Simulation summary

Zn$_{6}$S$_{3}$Se$_{2}$Te in P3m1, no. 156 by r2SCAN -> electron effective mass 0.16 m₀